Calculated properties

Calculations on Cl<sub>i</sub> migration in zinc-blende ZnS in F-43m (path: the lowest for long-range travel, charge +1) with PBEsol (remark: not checked against measurements) yield a migration energy of 0.66 eV.
With PBEsol, we obtain for diffusion of the pair of substitutional Cu and a vacancy on Ni sites in bulk CsCl-type NiAl (remark: not checked against measurements) an E<sub>m</sub> of 2.67 eV.
Calculations on diffusion of the interstitial O along the coincidence interface of Al3Sc(111) with Ru(0001) (commensurate 3:13 supercell, rotated 16.1°, with Ru strained 2.7%/2.7%) with RPBE (remark: the same calculation in r2SCAN missed its lab check; an idealized interface) yield an E<sub>m</sub> along [10-1] of 0.50 eV, an E<sub>m</sub> along [-12-1] of 0.50 eV, a lowest-direction migration energy relative to bulk of -0.02 eV and a migration barrier in the easiest direction minus the bulk's, plus the segregation energy of -0.49 eV.
Calculations on W<sub>i</sub> migration in bromellite (beryllium oxide) (path: the lowest for long-range travel within one plane, charge +2) with HSE06 (remark: not checked against measurements) yield a migration energy of 1.56 eV.
With r²SCAN, we obtain for Na migration by the interstitial mechanism in Ti2AlC in P63/mmc (remark: not checked against measurements) an in-plane migration barrier, (001) plane of 0.24 eV, an upper bound on the migration barrier for three-dimensional diffusion of 7.45 eV and a formation energy of the highest transition state for Na migration, referenced to bulk Na of 3.73 eV.
With RPBE on r²SCAN geometries, we obtain for vacancy-mediated Al diffusion in rhodium silicide in Pnma (Si-site species + V_Si pair, cell setting with b < a < c) (remark: not checked against measurements; activation energies built on it missed their lab check) an E<sub>m</sub> along [010] of 0.84 eV, an upper bound on the migration barrier for three-dimensional diffusion of 1.67 eV and a maximum saddle-point energy of the dopant-moving jumps, with the lowest dopant–vacancy pair as zero of 0.76 eV.
With HSE06 on r²SCAN geometries, we obtain for vacancy-mediated Si diffusion in dimolybdenum carbide in Pbcn (on the Mo site, paired with a V_Mo, axes a < c < b) (remark: not checked against measurements; a hybrid on so coarse a k-mesh is unreliable in a metal; activation energies built on it missed their lab check) an E<sub>m</sub> along [001] of 3.20 eV and a maximum saddle-point energy of the dopant-moving jumps, with the lowest dopant–vacancy pair as zero of 3.20 eV.
With PBEsol on r²SCAN geometries, we obtain for vacancy-mediated Hf diffusion in tantalum diboride in P6/mmm (substitutional on the Ta site, paired with V_Ta) (remark: not checked against measurements; activation energies built on it missed their lab check) an in-plane migration barrier, (001) plane of 6.65 eV, an upper bound on the migration barrier for three-dimensional diffusion of 9.53 eV and a maximum saddle-point energy of the dopant-moving jumps, with the lowest dopant–vacancy pair as zero of 6.65 eV.
With PBEsol on r²SCAN geometries, we obtain for vacancy-mediated Re diffusion in vanadium aluminum carbide in P6<sub>3</sub>/mmc (substitutional on the Al site, paired with V_Al) (remark: not checked against measurements; activation energies built on it missed their lab check) an in-plane migration barrier, (001) plane of 1.39 eV and a maximum saddle-point energy of the dopant-moving jumps, with the lowest dopant–vacancy pair as zero of 1.39 eV.
With RPBE on r²SCAN geometries, we obtain for vacancy-mediated Sn diffusion in purple plague in Fm-3m (substitutional on the Al site, paired with V_Al) (remark: not checked against measurements; activation energies built on it missed their lab check) an E<sub>m</sub> (3D) of 0.89 eV and a maximum saddle-point energy of the dopant-moving jumps, with the lowest dopant–vacancy pair as zero of 0.81 eV.
Calculations on Ni<sub>i</sub> migration in alpha-quartz germanium dioxide in P3<sub>1</sub>21 (path: the lowest for long-range travel along one line, charge +2) with r²SCAN (remark: not checked against measurements) yield a migration energy of 0.14 eV.
With r²SCAN, we obtain for vacancy-mediated Sn diffusion on the Zr sublattice in cubic zirconium nitride (path: the lowest for long-range travel) (remark: not checked against measurements) a migration energy of 3.82 eV.